Formula & Symmetry & System & Functional & Median mean free path of heat-carrying phonons [nm] & Median velocity of the phonons responsible for heat conduction [km s⁻¹] & Median relaxation time of heat-carrying phonons [ps] \\
\hline
CuCd$_2$GaTe$_4$ & No. 121 & temperature: 300 K & r²SCAN+rVV10 & 96 & 1.7 & 55 \\